r2SCAN predicts that potassium fluorohafnate (K2HfF6) (#15) has an enthalpy of formation of -3.71 eV atom⁻¹.
r2SCAN gives Ca2Pt2Au (Immm) a spectral reflectance R(λ) at 450 nm of 38 %, a spectral reflectance R(λ) at 550 nm of 45 %, a spectral reflectance R(λ) at 633 nm of 49 % and a spectral reflectance R(λ) at 650 nm of 49 %.